DFT results

crystal	symmetry	theory	WGP ER (λ = 248 nm) [dB]	wire-grid transmittance T at λ = 248 nm [%]
Mg2GeSe4	Pnma	Meep, on r2SCAN with the gap of HSE06	22.9	46